First-principles data

## β-Si3N4 (space group #176), O_N-B_Si, defect charge 0, at the N position coordinated by 3 silicon atoms at 1.73 Å
DFT-r2SCAN results
remark: such values missed their lab check
initial-state N 1s binding-energy shift from the perfect crystal (mean over 2 atoms 2.0 Å from the defect's centre, the lower in value of 2 sorts there): 0.09 eV
initial-state N 1s binding-energy shift from the perfect crystal (one atom 2.0 Å from the defect's centre, the higher in value of 2 sorts there): 0.20 eV
initial-state N 1s binding-energy shift from the perfect crystal (one atom 2.9 Å from the defect's centre): 0.04 eV
initial-state N 1s binding-energy shift from the perfect crystal (mean over 2 atoms 3.1 Å from the defect's centre): 0.04 eV
initial-state N 1s binding-energy shift from the perfect crystal (mean over 2 atoms 3.5 Å from the defect's centre): -0.09 eV
initial-state N 1s binding-energy shift from the perfect crystal (mean over 2 atoms 3.6 Å from the defect's centre): -0.02 eV

## GaN, F_i, charge state +1
DFT-r2SCAN results
remark: such values missed their lab check
initial-state N 1s binding-energy shift from the perfect crystal (mean over 2 atoms 3.3 Å from the defect's centre): 0.48 eV
initial-state N 1s binding-energy shift from the perfect crystal (one atom 4.3 Å from the defect's centre): 0.61 eV

## AlN, Cl_N, charge state 0
DFT-r2SCAN results
remark: such values missed their lab check
initial-state N 1s binding-energy shift from the perfect crystal (mean over 3 atoms 2.7 Å from the defect's centre): -0.17 eV
initial-state N 1s binding-energy shift from the perfect crystal (mean over 5 atoms 3.1 Å from the defect's centre): 0.14 eV
initial-state N 1s binding-energy shift from the perfect crystal (one atom 3.2 Å from the defect's centre): 0.13 eV
initial-state N 1s binding-energy shift from the perfect crystal (mean over 3 atoms 3.9 Å from the defect's centre): -0.36 eV
initial-state N 1s binding-energy shift from the perfect crystal (one atom 4.2 Å from the defect's centre): 0.97 eV